r²SCAN predicts that K7Ti7SbTe13 in R3 has a calculated density of 4.68 g/cm3, a formation energy ΔE_cp relative to the most competing phases of 43 meV/atom, an E_coh per atom of 3.52 eV per atom and a Fermi-level density of states of 0.21 per eV per atom.
r²SCAN predicts that Li2 Nb3 O3 in Amm2 has a calculated density of 6.01 g/cm3, a formation energy ΔE_cp relative to the most competing phases of 65 meV/atom, an E_coh per atom of 5.79 eV per atom and a Fermi-level density of states of 0.27 per eV per atom.